At the r2SCAN+rVV10 level, the reaction O-Zr(C5H5)(NMe2)2* + H2O → O-Zr(C5H5)(NMe2)(OH)* + HNMe2 (co-reactant's ligand exchange; following O-H* + ZrCp(NMe2)3 → O-Zr(C5H5)(NMe2)2* + HNMe2; the grafted Zr is bonded to two O and one OH of the surface) on hydroxylated monoclinic ZrO2(001) surface bearing 7.5 bridging OH per nm² (simulation box cross-sectional area: 1.07 nm2) shows a d_Zr–O (newly formed bond, final state) of 2.00 angstrom.